| crystal | symmetry | theory | elastic Debye temperature θ_D [K] |
|---|---|---|---|
| orthorhombic Sc5SbAs4 | Immm, orthorhombic | DFT-PBEsol | 379.2 |